Computed values

ordered CuAl0.25Ga0.75Se0.5Te1.5 (P1) was studied in PBEsol+D3(BJ) (remark: doubtful: it includes the strain energy of another functional's geometry), where its mixing energy relative to Cu2Ga2SeTe3 and Cu2Al2SeTe3 in the Cm structure equals 0.764 meV/atom.